yttrium nickel aluminum oxide Y2NiAlO6 [P2_1/c, #14] | r2SCAN+U | 2p-projected electron count per O site in the occupied bands: 5.0 | normalized first moment of the occupied O 2p projected density of states about the VBM: -2.54 eV
La3RhSn3Ge2 [P-62m] | DFT-r2SCAN | 4p-projected electron count per Ge site in the occupied bands: 2.7 | occupied Ge 4p band center relative to the Fermi level: -2.48 eV
yttrium platinum germanide Y3Pt2Ge3 [Cmcm, #63] | DFT-r2SCAN | 4p-projected electron count per Ge site in the occupied bands: 3.1 | occupied Ge 4p band center relative to the Fermi level: -3.16 eV
lanthanum palladium gallium germanide LaPdGa3Ge [I4mm, #107] | DFT-r2SCAN | 5d-projected electron count per La site in the occupied bands: 2.2 | occupied La 5d band center relative to the Fermi level: -2.74 eV | 4f-projected electron count per La site in the occupied bands: 0.2 | occupied La 4f band center relative to the Fermi level: -1.49 eV | 4d-projected electron count per Pd site in the occupied bands: 9.2 | occupied Pd 4d band center relative to the Fermi level: -4.00 eV
La4Bi2N2Se [C2/m] | r2SCAN+rVV10 | 6p-projected electron count per Bi site in the occupied bands: 3.6 | occupied Bi 6p band center relative to the Fermi level: -1.99 eV | 2p-projected electron count per N site in the occupied bands: 3.8 | occupied N 2p band center relative to the Fermi level: -2.56 eV | 4p-projected electron count per Se site in the occupied bands: 4.5 | occupied Se 4p band center relative to the Fermi level: -3.78 eV
Pd2Au4Bi3 intermetallic [C2/m, #12] | DFT-r2SCAN | 4d-projected electron count per Pd site in the occupied bands: 9.4 | occupied Pd 4d band center relative to the Fermi level: -2.69 eV | 5d-projected electron count per Au site in the occupied bands: 9.7 | occupied Au 5d band center relative to the Fermi level: -4.63 eV | 6s-projected electron count per Bi site in the occupied bands: 1.9 | occupied Bi 6s band center relative to the Fermi level: -11.12 eV
(O2)Bi2F6 [Cmce, #64] | r2SCAN+rVV10 | 2p-projected electron count per F site in the occupied bands: 5.6 | normalized first moment of the occupied F 2p projected density of states about the VBM: -2.39 eV
CoPd2 intermetallic [Pnma, #62] | DFT-r2SCAN | 3d-projected electron count per Co site in the occupied bands: 7.5 | occupied Co 3d band center relative to the Fermi level: -2.81 eV | 4d-projected electron count per Pd site in the occupied bands: 9.3 | occupied Pd 4d band center relative to the Fermi level: -3.01 eV
DyPd2Ga intermetallic [Pnma, #62] | DFT-r2SCAN | 5d-projected electron count per Dy site in the occupied bands: 1.9 | occupied Dy 5d band center relative to the Fermi level: -2.58 eV | 4d-projected electron count per Pd site in the occupied bands: 9.3 | occupied Pd 4d band center relative to the Fermi level: -3.30 eV | 4s-projected electron count per Ga site in the occupied bands: 1.2 | occupied Ga 4s band center relative to the Fermi level: -6.98 eV
PbCo3(P2O7)2 [P2_1/c, #14] | r2SCAN+U | 6s-projected electron count per Pb site in the occupied bands: 2.0 | normalized first moment of the occupied Pb 6s projected density of states about the VBM: -5.52 eV | 6p-projected electron count per Pb site in the occupied bands: 0.8 | normalized first moment of the occupied Pb 6p projected density of states about the VBM: -4.21 eV | 3d-projected electron count per Co site in the occupied bands: 7.2 | normalized first moment of the occupied Co 3d projected density of states about the VBM: -2.32 eV
nickel copper germanide NiCu5Ge2 [Pbam, #55] | DFT-r2SCAN | 4p-projected electron count per Ge site in the occupied bands: 3.3 | occupied Ge 4p band center relative to the Fermi level: -4.42 eV
SrV2O6 (strontium metavanadate) [C222, #21] | DFT-r2SCAN | 3d-projected electron count per V site in the occupied bands: 2.9 | normalized first moment of the occupied V 3d projected density of states about the VBM: -2.90 eV | 2p-projected electron count per O site in the occupied bands: 4.8 | normalized first moment of the occupied O 2p projected density of states about the VBM: -1.87 eV
C14H24N6Rb2 [P-1, #2] | r2SCAN+rVV10 | 4p-projected electron count per Rb site in the occupied bands: 6.0 | normalized first moment of the occupied Rb 4p projected density of states about the VBM: -12.54 eV | 2p-projected electron count per C site in the occupied bands: 2.6 | normalized first moment of the occupied C 2p projected density of states about the VBM: -7.20 eV | 2p-projected electron count per N site in the occupied bands: 3.7 | normalized first moment of the occupied N 2p projected density of states about the VBM: -6.65 eV
Rb2Ag(BF4)F2 [P1, #1] | DFT-r2SCAN | 2p-projected electron count per F site in the occupied bands: 5.6 | normalized first moment of the occupied F 2p projected density of states about the VBM: -4.32 eV
francium cobalt chromium sulfide Fr2CoCrS4 [Fddd, #70] | r2SCAN+rVV10 | 3d-projected electron count per Co site in the occupied bands: 7.4 | normalized first moment of the occupied Co 3d projected density of states about the VBM: -3.27 eV | 3d-projected electron count per Cr site in the occupied bands: 5.0 | normalized first moment of the occupied Cr 3d projected density of states about the VBM: -3.13 eV | 3p-projected electron count per S site in the occupied bands: 4.8 | normalized first moment of the occupied S 3p projected density of states about the VBM: -3.41 eV
chromium tin ruthenium oxide CrSnRuO6 [P4_2nm, #102] | r2SCAN+U | 4d-projected electron count per Ru site in the occupied bands: 5.5 | normalized first moment of the occupied Ru 4d projected density of states about the VBM: -4.42 eV | 2p-projected electron count per O site in the occupied bands: 4.9 | normalized first moment of the occupied O 2p projected density of states about the VBM: -3.68 eV
Rb5OIBr2 [Immm, #71] | r2SCAN+rVV10 | 4p-projected electron count per Rb site in the occupied bands: 6.0 | normalized first moment of the occupied Rb 4p projected density of states about the VBM: -11.95 eV | 2p-projected electron count per O site in the occupied bands: 5.4 | normalized first moment of the occupied O 2p projected density of states about the VBM: -0.66 eV | 5p-projected electron count per I site in the occupied bands: 5.7 | normalized first moment of the occupied I 5p projected density of states about the VBM: -3.71 eV
MgTi intermetallic [Pmmn, #59] | DFT-r2SCAN | 3d-projected electron count per Ti site in the occupied bands: 3.0 | occupied Ti 3d band center relative to the Fermi level: -1.14 eV
Ba6PtIn2 intermetallic [P2_1/c, #14] | DFT-r2SCAN | 5p-projected electron count per Ba site in the occupied bands: 6.0 | occupied Ba 5p band center relative to the Fermi level: -14.42 eV | 5d-projected electron count per Pt site in the occupied bands: 9.5 | occupied Pt 5d band center relative to the Fermi level: -3.22 eV | 5s-projected electron count per In site in the occupied bands: 1.7 | occupied In 5s band center relative to the Fermi level: -4.89 eV
CuAgGa2Po2Se2 [C2, #5] | r2SCAN+rVV10 | 4p-projected electron count per Ga site in the occupied bands: 1.8 | 6p-projected electron count per Po site in the occupied bands: 4.3 | occupied Po 6p band center relative to the Fermi level: -2.77 eV | 4p-projected electron count per Se site in the occupied bands: 4.6 | occupied Se 4p band center relative to the Fermi level: -3.70 eV
MnCoGa2 [P4/mmm] | DFT-r2SCAN | 3d-projected electron count per Mn site in the occupied bands: 5.7 | occupied Mn 3d band center relative to the Fermi level: -2.87 eV | 3d-projected electron count per Co site in the occupied bands: 7.9 | occupied Co 3d band center relative to the Fermi level: -2.13 eV | 4s-projected electron count per Ga site in the occupied bands: 1.1 | occupied Ga 4s band center relative to the Fermi level: -7.56 eV
Y2MgRu intermetallic [P4/mmm, #123] | DFT-r2SCAN | 4d-projected electron count per Y site in the occupied bands: 2.2 | occupied Y 4d band center relative to the Fermi level: -1.78 eV | 4d-projected electron count per Ru site in the occupied bands: 7.5 | occupied Ru 4d band center relative to the Fermi level: -1.93 eV
ordered Mg0.25Zn0.75Au [P4/mmm, #123] | DFT-r2SCAN | 5d-projected electron count per Au site in the occupied bands: 9.8 | occupied Au 5d band center relative to the Fermi level: -5.12 eV | 3d-projected electron count per Zn site in the occupied bands: 10 | occupied Zn 3d band center relative to the Fermi level: -7.87 eV
La2CuAu intermetallic [Pmn2_1, #31] | DFT-r2SCAN | 5d-projected electron count per La site in the occupied bands: 2.3 | occupied La 5d band center relative to the Fermi level: -1.89 eV | 4f-projected electron count per La site in the occupied bands: 0.1 | occupied La 4f band center relative to the Fermi level: -1.93 eV | 3d-projected electron count per Cu site in the occupied bands: 9.7 | occupied Cu 3d band center relative to the Fermi level: -3.11 eV